First-principles data

LDA predicts that ScIn2SbTe6 [Pm] has a ΔHf of -0.48 eV atom⁻¹. optB88-vdW predicts that MgPb2Zn2Se5 [I-4m2] (remark: doubtful: it includes the strain energy of another functional's geometry) has a ΔHf of -0.65 eV atom⁻¹. PET-OMAD-S+D3(BJ) (machine-learned potential) predicts that Zn2MgPBr3 [Pm] has a ΔHf of -0.90 eV atom⁻¹. PBEsol predicts that Y4S3O4 [Amm2] has a ΔHf of -2.98 eV atom⁻¹. RPA@r2SCAN gives RbSnAs [R3m] a ΔHf of -0.45 eV atom⁻¹. LDA gives HgMgRb2F6 [Fm-3m] a ΔHf of -2.83 eV atom⁻¹. PBEsol gives Li2NaP [Fm-3m] a ΔHf of -0.56 eV atom⁻¹. HSE06 predicts that AgAl2AsSe2 [I-4m2] has a ΔHf of -0.71 eV atom⁻¹. r²SCAN gives Bi2Ba5OS [P4/mmm] a ΔHf of -1.80 eV atom⁻¹. r²SCAN predicts that Cu2SiS3 [Cmc21] has a ΔHf of -0.57 eV atom⁻¹. MACE-MPA-0 (machine-learned potential) gives Mg3Be2Se5 [R3m] a ΔHf of -0.99 eV atom⁻¹. r2SCAN+rVV10 gives Ga4InP5 [Imm2] (remark: doubtful: it includes the strain energy of another functional's geometry) a ΔHf of -0.47 eV atom⁻¹.